{"compound": "InHF2", "space_group": "P4/mmm", "system": "-2.4% biaxial strain in the (001) plane, other dimensions held", "method": "PET-OMAD-S+D3(BJ) (machine-learned potential)", "strain-induced change in total energy [meV/atom]": 16.53, "mean in-plane stress (negative in compression) [GPa]": -7.290}
{"compound": "Co4Ni4Si3Ge", "space_group": "Pm", "system": "+2% uniaxial strain along [010], other dimensions held", "method": "GFN1-xTB (tight binding)", "strain-induced change in total energy [meV/atom]": 3.153, "uniaxial tensile stress (negative in compression) [GPa]": 3.324}
{"compound": "Ag₂Se", "space_group": "Fm-3m", "system": "under biaxial strain of +1.2% in the (001) plane", "method": "DFT (PBE)", "strain-induced change in total energy [meV/atom]": 0.058, "mean in-plane stress (negative in compression) [GPa]": 0.142}
{"compound": "AuGaGeSe₄", "space_group": "I-4", "system": "shear strain of +6.75% between the [001] and [100] directions", "method": "DFT (PBE)", "strain-induced change in total energy [meV/atom]": 8.720, "σ_shear [GPa]": 1.609}
{"compound": "Na3SbS4", "space_group": "I-43m", "system": "+2% uniaxial strain along [111], other dimensions held", "method": "DFT (PBEsol)", "strain-induced change in total energy [meV/atom]": 0.311, "uniaxial tensile stress (negative in compression) [GPa]": 0.477}
{"compound": "TiNbN₂", "space_group": "P4/mmm", "system": "under biaxial strain of +0.75% in the (001) plane", "method": "PET-MAD-S 1.6 (machine-learned potential)", "strain-induced change in total energy [meV/atom]": 2.189, "mean in-plane stress (negative in compression) [GPa]": 4.495}
{"compound": "Ag₂Li₂Ta₃NbO₁₂", "space_group": "R3", "system": "under biaxial strain of +0.8% in the (0001) plane", "method": "PET-OMat-S (machine-learned potential)", "strain-induced change in total energy [meV/atom]": 0.908, "mean in-plane stress (negative in compression) [GPa]": 1.516}
{"compound": "PtPdNi2Si4", "space_group": "Pm", "system": "+2% biaxial strain in the (001) plane, other dimensions held", "method": "MACE-MPA-0 (machine-learned potential)", "strain-induced change in total energy [meV/atom]": 11.40, "mean in-plane stress (negative in compression) [GPa]": 6.295}
{"compound": "ordered Mg₀.₅Zn₀.₅O", "space_group": "C2/m", "system": "under uniaxial strain of -2.4% in the [100] direction", "method": "MACE-MPA-0 (machine-learned potential)", "strain-induced change in total energy [meV/atom]": 4.517, "uniaxial tensile stress (negative in compression) [GPa]": -6.026}
{"compound": "Mg3Zn2O5", "space_group": "R-3m", "system": "-3% uniaxial strain along [1-100]", "method": "SevenNet-l3i5 (machine-learned potential)", "strain-induced change in total energy [meV/atom]": 6.328, "uniaxial tensile stress (negative in compression) [GPa]": -6.931}
{"compound": "beta-Ga₂O₃", "space_group": "C2/m", "system": "under biaxial strain of +1.5% in the (001) plane", "method": "GFN1-xTB (tight binding)", "strain-induced change in total energy [meV/atom]": 3.877, "mean in-plane stress (negative in compression) [GPa]": 3.619}
{"compound": "ordered Ge₁.₅Si₁.₅N₄", "space_group": "R3", "system": "under biaxial strain of -1% in the (0001) plane", "method": "MACE-MPA-0 (machine-learned potential)", "strain-induced change in total energy [meV/atom]": 3.187, "mean in-plane stress (negative in compression) [GPa]": -4.859}